Computed values

* second intermediate in the aqueous cleavage of the Si-C bond of SiF3-C2H5 (a cluster model of a low-k film, as made or after a plasma) by HF2⁻, 3 further explicit waters, etchant at 1 mol/L, associative path; at this point: adduct: B3LYP-D4/C-PCM Si-C distance (bond to the leaving group) 1.918 Å
* second transition state in the aqueous cleavage of the Si-C bond of SiF3-CH2F (a cluster model of a low-k film, as made or after a plasma) by water, 3 further explicit waters, in pure water, associative path; at this point: Si-C breaks and H transfer: B3LYP-D4/C-PCM Si-C distance (bond to the leaving group) 2.128 Å, magnitude of the imaginary frequency 1265 cm-1
* first transition state in the aqueous cleavage of the Si-C bond of SiF3-CH2CH2SiH3 (a cluster model of SiC or SiCO) by HF2⁻, 3 further explicit waters, etchant at 1 mol/L, associative path; at this point: Si-F forms: B3LYP-D4/C-PCM Si-C distance (bond to the leaving group) 1.845 Å, magnitude of the imaginary frequency 125 cm-1, Si-F distance (forming bond) 2.311 Å, angle between the forming bond and the bond to the leaving group 84 degrees
* the gas-phase protolysis SiHI2CH3 + HI → SiHI3 + CH4: ωB97X-D3(BJ) Si-C distance (reacting bond in the first reactant) 1.85 Å, Si-C Mayer bond order (reacting bond in the first reactant) 1.16, Hirshfeld charge on the Si in the first reactant 0.27 e, H-I distance (reacting bond in the second reactant) 1.61 Å, H-I Mayer bond order (reacting bond in the second reactant) 0.99